First-principles data

gallium zinc oxide (amorphous, 1 Ga per 1 Zn), O atom (of a hydroxyl; neighbours Zn at 2.06 Å (which has 5 O), Zn at 2.08 Å (4 O), Ga at 2.09 Å (5 O); H at 0.974 Å; 0.97 Å from the defect) at interstitial H (charge -1; as a hydroxyl; nearest metals Zn at 2.5 Å, Ga at 2.6 Å, Ga at 2.6 Å, Zn at 2.7 Å and Zn at 2.9 Å)
functional: HSE06 on r2SCAN geometries
remark: such values missed their lab check; a learned potential made the glass; metals trap two of the electrons
quadrupole coupling C_Q of ¹⁷O: -5.86 MHz
field-gradient asymmetry η: 0.58

indium zinc oxide (amorphous, 1 In per 2 Zn), O atom (bonded to 1 In and 3 Zn; 3.19 Å from the defect) at an O vacancy holding one H (charge -1; as H on metal; the missing O was bonded to 4 Zn; nearest metals Zn at 1.7 Å, Zn at 1.7 Å, Zn at 1.9 Å, Zn at 2.3 Å and Zn at 3.2 Å)
functional: HSE06 on r2SCAN geometries
remark: such values missed their lab check; a learned potential made the glass; it may ionize in a larger cell; metals trap two of the electrons, and in HSE06 such forms are almost never as stable as charge +1
quadrupole coupling C_Q of ¹⁷O: -1.86 MHz

gallium zinc oxide (amorphous, 1 Ga per 2 Zn), O atom (bonded to 4 Zn at 1.95 to 2.01 Å), melt-quench model no. 5, without defects
functional: LAK on r2SCAN geometries
remark: such values missed their lab check; a learned potential made the glass
quadrupole coupling C_Q of ¹⁷O: 1.71 MHz

gallium zinc oxide (amorphous, 2 Ga per 1 Zn), O atom (bonded to 3 Ga; 2.87 Å from the defect) at an O vacancy (charge 0; the missing O was bonded to 2 Ga and 1 Zn; nearest metals Ga at 1.2 Å, Ga at 1.5 Å, Zn at 2.7 Å, Ga at 3.5 Å and Zn at 3.6 Å)
functional: r2SCAN
remark: such values missed their lab check; a learned potential made the glass; includes a lasting rearrangement of the glass
quadrupole coupling C_Q of ¹⁷O: 5.84 MHz
field-gradient asymmetry η: 0.21

amorphous InGaZnO_x (In/Ga/Zn molar ratio 2/1/2), O atom (of a hydroxyl; neighbours Ga at 1.86 Å (which has 4 O), Zn at 2.00 Å (4 O); H at 0.975 Å; 0.97 Å from the defect) at interstitial H (charge +1; as a hydroxyl; nearest metals Ga at 2.4 Å, Zn at 2.4 Å, Ga at 2.9 Å, Zn at 3.0 Å and In at 3.3 Å)
functional: LAK on r2SCAN geometries
remark: such values missed their lab check; a learned potential made the glass
quadrupole coupling C_Q of ¹⁷O: -6.43 MHz
field-gradient asymmetry η: 0.72

amorphous In-Ga-Zn oxide (In:Ga:Zn = 2:3:1), O atom (bonded to 3 In and 1 Ga; 2.66 Å from the defect) at an O vacancy (charge +2; the missing O was bonded to 2 In and 2 Ga; nearest metals Ga at 2.4 Å, In at 2.5 Å, Ga at 2.6 Å, In at 2.9 Å and In at 3.6 Å)
functional: r2SCAN
remark: such values missed their lab check; a learned potential made the glass
quadrupole coupling C_Q of ¹⁷O: -1.78 MHz
field-gradient asymmetry η: 0.44

indium zinc oxide (amorphous, 1 In per 5 Zn), O atom (bonded to 4 Zn; 3.07 Å from the defect) at interstitial H (charge -1; as a hydroxyl; nearest metals Zn at 2.4 Å, Zn at 2.5 Å, Zn at 2.7 Å, Zn at 2.8 Å and In at 2.8 Å)
functional: r2SCAN
remark: such values missed their lab check; a learned potential made the glass; it may ionize in a larger cell; metals trap two of the electrons, and in HSE06 such forms are almost never as stable as charge +1; includes a lasting rearrangement of the glass
quadrupole coupling C_Q of ¹⁷O: -2.58 MHz
field-gradient asymmetry η: 0.66

amorphous InGaZnO_x (In/Ga/Zn molar ratio 4/1/1), O atom (bonded to 3 In and 1 Ga; 2.49 Å from the defect) at an O vacancy with one H 2.9 Å away (charge -1; as H on metal; the missing O was bonded to 3 In and 1 Zn; the metals nearest to the vacant site are In at 1.9 Å, In at 2.1 Å, Zn at 2.2 Å, In at 2.2 Å and In at 3.6 Å)
functional: r2SCAN
remark: such values missed their lab check; a learned potential made the glass; it may ionize in a larger cell; metals trap two of the electrons, and in HSE06 such forms are almost never as stable as charge +1
quadrupole coupling C_Q of ¹⁷O: 2.29 MHz
field-gradient asymmetry η: 0.75

amorphous In-Ga oxide (In:Ga = 2:1), O atom (bonded to 2 In and 1 Ga; 3.05 Å from the defect) at an O vacancy (charge 0; the missing O was bonded to 2 In and 1 Ga; nearest metals In at 1.7 Å, Ga at 1.9 Å, In at 2.4 Å, In at 3.4 Å and In at 3.4 Å)
functional: HSE06 on r2SCAN geometries
remark: such values missed their lab check; a learned potential made the glass; it may ionize in a larger cell
quadrupole coupling C_Q of ¹⁷O: 4.06 MHz

gallium zinc oxide (amorphous, 5 Ga per 1 Zn), O atom (bonded to 3 Ga; 2.47 Å from the defect) at an O vacancy with two H 2.7 and 4.2 Å away (charge +2; as one H on metal and a hydroxyl; the missing O was bonded to 3 Ga; the metals nearest to the vacant site are Ga at 2.0 Å, Ga at 2.1 Å, Ga at 2.4 Å, Ga at 2.8 Å and Ga at 3.4 Å)
functional: HSE06 on r2SCAN geometries
remark: such values missed their lab check; a learned potential made the glass
quadrupole coupling C_Q of ¹⁷O: 5.72 MHz

InGaZnO4 (amorphous, quench rate = 3 K/ps), O atom (bonded to 2 In, 1 Ga and 1 Zn; 3.40 Å from the defect) at interstitial H (charge +1; as a hydroxyl; nearest metals Zn at 2.3 Å, Zn at 2.4 Å, Zn at 2.5 Å, Ga at 2.6 Å and In at 2.9 Å)
functional: HSE06 on r2SCAN geometries
remark: such values missed their lab check; a learned potential made the glass; includes a lasting rearrangement of the glass
quadrupole coupling C_Q of ¹⁷O: 1.86 MHz

indium gallium oxide (amorphous, 1 In per 2 Ga), O atom (bonded to 1 In and 2 Ga; 3.56 Å from the defect) at an O vacancy holding one H (charge +1; as H on metal; the missing O was bonded to 3 Ga; nearest metals Ga at 1.9 Å, Ga at 1.9 Å, Ga at 2.6 Å, In at 3.2 Å and Ga at 3.3 Å)
functional: LAK on r2SCAN geometries
remark: such values missed their lab check; a learned potential made the glass
quadrupole coupling C_Q of ¹⁷O: 6.05 MHz

amorphous InGaZnO_x (In/Ga/Zn molar ratio 1/2/1), O atom (neighbours Ga at 1.81 Å (which has 4 O), Ga at 1.85 Å (4 O), In at 2.31 Å (3 O); 3.57 Å from the defect) at an O vacancy holding one H (charge -1; as H on metal; the missing O was bonded to 1 In, 1 Ga and 1 Zn; nearest metals In at 1.6 Å, Zn at 1.9 Å, Ga at 2.1 Å, Ga at 3.1 Å and Ga at 3.3 Å)
functional: LAK on r2SCAN geometries
remark: such values missed their lab check; a learned potential made the glass; it may ionize in a larger cell; metals trap two of the electrons, and in HSE06 such forms are almost never as stable as charge +1; includes a lasting rearrangement of the glass
quadrupole coupling C_Q of ¹⁷O: 4.69 MHz
field-gradient asymmetry η: 0.63

Ga2O3 in the amorphous state, O atom (bonded to 3 Ga; 3.39 Å from the defect) at an O vacancy with one H 2.3 Å away (charge -1; as H on metal; the missing O was bonded to 3 Ga; the metals nearest to the vacant site are Ga at 1.0 Å, Ga at 1.7 Å, Ga at 3.0 Å, Ga at 3.5 Å and Ga at 3.6 Å)
functional: r2SCAN
remark: such values missed their lab check; a learned potential made the glass; metals trap two of the electrons; includes a lasting rearrangement of the glass; the sign means little, as η is near 1
quadrupole coupling C_Q of ¹⁷O: 6.00 MHz
field-gradient asymmetry η: 0.91

amorphous InGaZnO_x (In/Ga/Zn molar ratio 1/1/2), O atom (bonded to 2 Ga and 1 Zn; 2.51 Å from the defect) at an O vacancy with one H 2.4 Å away (charge -1; as H on metal; the missing O was bonded to 1 In, 1 Ga and 2 Zn; the metals nearest to the vacant site are Zn at 1.5 Å, Zn at 1.6 Å, In at 2.0 Å, Ga at 3.0 Å and Ga at 3.6 Å)
functional: r2SCAN
remark: such values missed their lab check; a learned potential made the glass; it may ionize in a larger cell; metals trap two of the electrons, and in HSE06 such forms are almost never as stable as charge +1; includes a lasting rearrangement of the glass
quadrupole coupling C_Q of ¹⁷O: 5.47 MHz
field-gradient asymmetry η: 0.24

amorphous In-Ga-Zn oxide (In:Ga:Zn = 3:1:2), O atom (bonded to 4 In; to 3 In without the defect; 2.63 Å from the defect) at an O vacancy with one H 2.0 Å away (charge -1; as H on metal; the missing O was bonded to 3 In; the metals nearest to the vacant site are In at 1.7 Å, In at 1.7 Å, In at 2.2 Å, Ga at 3.6 Å and Ga at 3.6 Å)
functional: r2SCAN
remark: such values missed their lab check; a learned potential made the glass; metals trap two of the electrons, and in HSE06 such forms are almost never as stable as charge +1
quadrupole coupling C_Q of ¹⁷O: 3.36 MHz
field-gradient asymmetry η: 0.66

amorphous InGaZnO_x (In/Ga/Zn molar ratio 3/2/1), O atom (neighbours Ga at 1.92 Å (which has 5 O), In at 2.06 Å (5 O), In at 2.12 Å (5 O); 2.67 Å from the defect) at interstitial H (charge -1; as H on metal; nearest metals Zn at 1.7 Å, In at 1.8 Å, In at 2.6 Å, In at 3.3 Å and Ga at 3.7 Å)
functional: r2SCAN
remark: such values missed their lab check; a learned potential made the glass; usually not the lowest form at this charge
quadrupole coupling C_Q of ¹⁷O: 4.28 MHz
field-gradient asymmetry η: 0.57

amorphous InGaZnO_x (In/Ga/Zn molar ratio 1/3/6), O atom (bonded to 2 Ga and 1 Zn; 2.64 Å from the defect) at an O vacancy holding one H (charge -1; as H on metal; the missing O was bonded to 1 Ga and 3 Zn; nearest metals Zn at 1.7 Å, Ga at 1.8 Å, Zn at 2.1 Å, Zn at 2.1 Å and Ga at 3.4 Å)
functional: r2SCAN
remark: such values missed their lab check; a learned potential made the glass; it may ionize in a larger cell; metals trap two of the electrons, and in HSE06 such forms are almost never as stable as charge +1
quadrupole coupling C_Q of ¹⁷O: 4.59 MHz
field-gradient asymmetry η: 0.77

indium gallium oxide (amorphous, 3 In per 1 Ga), O atom (bonded to 2 In and 2 Ga; 3.66 Å from the defect) at interstitial H (charge +1; as a hydroxyl; nearest metals Ga at 2.5 Å, In at 2.6 Å, In at 2.9 Å, In at 3.0 Å and In at 3.1 Å)
functional: r2SCAN
remark: such values missed their lab check; a learned potential made the glass
quadrupole coupling C_Q of ¹⁷O: 2.04 MHz
field-gradient asymmetry η: 0.64

amorphous InGaZnO_x (In/Ga/Zn molar ratio 2/1/3), O atom (bonded to 1 In and 3 Zn; to 4 Zn without the defect; 2.72 Å from the defect) at interstitial H (charge +1; as a hydroxyl; nearest metals Zn at 2.4 Å, Ga at 2.4 Å, In at 2.4 Å, Zn at 2.6 Å and In at 2.7 Å)
functional: HSE06 on r2SCAN geometries
remark: such values missed their lab check; a learned potential made the glass; includes a lasting rearrangement of the glass
quadrupole coupling C_Q of ¹⁷O: -2.94 MHz

amorphous In-Zn oxide (In:Zn = 5:1), O atom (bonded to 4 In; 2.39 Å from the defect) at an O vacancy with one H 2.3 Å away (charge -1; as H on metal; the missing O was bonded to 1 In and 2 Zn; the metals nearest to the vacant site are Zn at 1.5 Å, Zn at 1.6 Å, In at 1.8 Å, In at 3.0 Å and In at 3.7 Å)
functional: HSE06 on r2SCAN geometries
remark: such values missed their lab check; a learned potential made the glass; it may ionize in a larger cell; metals trap two of the electrons, and in HSE06 such forms are almost never as stable as charge +1
quadrupole coupling C_Q of ¹⁷O: 3.04 MHz

amorphous Ga-Zn oxide (Ga:Zn = 1:5), O atom (bonded to 4 Zn; 3.11 Å from the defect) at an O vacancy (charge +2; the missing O was bonded to 4 Zn; nearest metals Zn at 2.0 Å, Zn at 2.2 Å, Zn at 2.6 Å, Zn at 2.9 Å and Zn at 3.3 Å)
functional: r2SCAN
remark: such values missed their lab check; a learned potential made the glass
quadrupole coupling C_Q of ¹⁷O: -2.40 MHz
field-gradient asymmetry η: 0.49

amorphous InGaZnO_x (In/Ga/Zn molar ratio 1/4/1), O atom (bonded to 1 In and 2 Ga; 3.08 Å from the defect) at an O vacancy holding one H (charge -1; as H on metal; the missing O was bonded to 3 Ga and 1 Zn; nearest metals Ga at 1.5 Å, Ga at 1.8 Å, Zn at 2.2 Å, Ga at 2.4 Å and Zn at 3.4 Å)
functional: LAK on r2SCAN geometries
remark: such values missed their lab check; a learned potential made the glass; it may ionize in a larger cell; metals trap two of the electrons, and in HSE06 such forms are almost never as stable as charge +1
quadrupole coupling C_Q of ¹⁷O: 4.80 MHz

amorphous InGaZnO_x (In/Ga/Zn molar ratio 1/1/4), O atom (bonded to 1 In and 3 Zn; 3.06 Å from the defect) at an O vacancy with one H 4.2 Å away (charge -1; as H on metal; the missing O was bonded to 4 Zn; the metals nearest to the vacant site are Zn at 1.5 Å, Zn at 1.7 Å, In at 2.1 Å, Zn at 2.7 Å and Zn at 3.3 Å)
functional: HSE06 on r2SCAN geometries
remark: such values missed their lab check; a learned potential made the glass; it may ionize in a larger cell; metals trap two of the electrons, and in HSE06 such forms are almost never as stable as charge +1
quadrupole coupling C_Q of ¹⁷O: 3.03 MHz

amorphous InGaZnO_x (In/Ga/Zn molar ratio 3/1/1), O atom (bonded to 3 In; 3.21 Å from the defect) at interstitial H (charge -1; as H on metal; nearest metals Zn at 1.7 Å, In at 1.8 Å, Zn at 2.8 Å, Ga at 3.1 Å and In at 3.2 Å)
functional: r2SCAN
remark: such values missed their lab check; a learned potential made the glass; usually not the lowest form at this charge
quadrupole coupling C_Q of ¹⁷O: 5.33 MHz
field-gradient asymmetry η: 0.62

indium gallium oxide (amorphous, 1 In per 1 Ga), O atom (bonded to 2 In and 1 Ga at 1.88 to 2.13 Å), melt-quench model no. 7, without defects
functional: r2SCAN with semicore states
remark: such values missed their lab check; a learned potential made the glass
quadrupole coupling C_Q of ¹⁷O: 6.47 MHz

indium gallium oxide (amorphous, 1 In per 5 Ga), O atom (bonded to 3 Ga; 2.76 Å from the defect) at an O vacancy (charge 0; the missing O was bonded to 3 Ga; nearest metals Ga at 1.5 Å, Ga at 2.0 Å, Ga at 2.1 Å, In at 3.5 Å and Ga at 3.7 Å)
functional: r2SCAN
remark: such values missed their lab check; a learned potential made the glass
quadrupole coupling C_Q of ¹⁷O: 4.85 MHz
field-gradient asymmetry η: 0.49

indium zinc oxide (amorphous, 1 In per 1 Zn), O atom (bonded to 2 In and 2 Zn; 2.82 Å from the defect) at interstitial H (charge -1; as H on metal; nearest metals Zn at 1.7 Å, Zn at 1.8 Å, Zn at 2.8 Å, Zn at 3.1 Å and In at 3.5 Å)
functional: HSE06 on r2SCAN geometries
remark: such values missed their lab check; a learned potential made the glass; usually not the lowest form at this charge
quadrupole coupling C_Q of ¹⁷O: 3.05 MHz

amorphous InGaZnO_x (In/Ga/Zn molar ratio 5/1/6), O atom (bonded to 3 In and 1 Zn at 2.03 to 2.21 Å), melt-quench model no. 5, without defects
functional: r2SCAN with semicore states
remark: such values missed their lab check; a learned potential made the glass
quadrupole coupling C_Q of ¹⁷O: -2.21 MHz

amorphous In-Zn oxide (In:Zn = 2:1), O atom (bonded to 2 In and 2 Zn; 2.60 Å from the defect) at two interstitial H from a split H2 (charge 0; as one H on metal and a hydroxyl; the metals nearest to either H are Zn at 1.7 Å, In at 2.1 Å, In at 2.6 Å, In at 2.8 Å and In at 2.9 Å)
functional: r2SCAN
remark: such values missed their lab check; a learned potential made the glass
quadrupole coupling C_Q of ¹⁷O: 1.12 MHz
field-gradient asymmetry η: 0.30

In2O3 in the amorphous state, O atom (bonded to 4 In; 3.11 Å from the defect) at an O vacancy (charge +2; the missing O was bonded to 3 In; nearest metals In at 2.1 Å, In at 2.2 Å, In at 2.5 Å, In at 3.4 Å and In at 3.8 Å)
functional: r2SCAN
remark: such values missed their lab check; a learned potential made the glass
quadrupole coupling C_Q of ¹⁷O: 1.50 MHz
field-gradient asymmetry η: 0.72

amorphous InGaZnO_x (In/Ga/Zn molar ratio 1/3/2), O atom (bonded to 2 Ga and 1 Zn; 3.65 Å from the defect) at an O vacancy (charge +2; the missing O was bonded to 2 In and 1 Ga; nearest metals In at 2.2 Å, Ga at 2.8 Å, In at 3.0 Å, Zn at 3.2 Å and Ga at 3.3 Å)
functional: r2SCAN
remark: such values missed their lab check; a learned potential made the glass
quadrupole coupling C_Q of ¹⁷O: 5.48 MHz
field-gradient asymmetry η: 0.60